Calculated properties

Within r2SCAN+U, the (211) columbite-type NiNb<sub>2</sub>O<sub>6</sub> surface is found to have an ionization energy of 6.82 eV.

GeSiO4 [P3121] was studied in a fit to the RPA's screening (on r2SCAN's bands), where its inverse range of the screening equals 1.37 Å⁻¹.